compound & system & method & remark & d(C_ads–Ru_surf), shortest [Å] & longest intra-adsorbate C-C bond length [Å] & r(C–H) within the adsorbate [Å] \\
\hline
adsorbed CCHC on Ru(0001) with preadsorbed CN at 3.9 per nm² & 1.02 nm² cell & rev-vdW-DF2 & the layer rearranges into a higher form than its reference, and a lower one may exist & 1.98 & 1.46 & 1.10 \\